Task: estimate the r²SCAN+SOC result for a (1 0 0) slab of tetragonal ZnPd₂LaMg (I-4m2, No. 119) (6.0 Å film) (remark: doubtful: it includes the strain energy of another functional's geometry).
Answer: specific surface energy 1.13 J/m²